Task: estimate the r2SCAN ΔSCF on r2SCAN+rVV10 geometries result for a surface Pt atom (bonded to O and 9 Pt; 1.1 Å below the surface's top heavy atom; one of 12 alike) of 0.25 ML O(fcc)/Pt(111)-(2×2).
Answer: E_B(Pt 4f7/2) (E_F = 0, calibrated to one experimental line) 71.41 eV, Pt 4f7/2 BE shift from the substrate signal 0.35 eV, Pt 4f7/2 CLS in the initial-state approximation, relative to the substrate peak 0.22 eV and final-state component of the Pt 4f7/2 CLS (referenced to the substrate line) 0.13 eV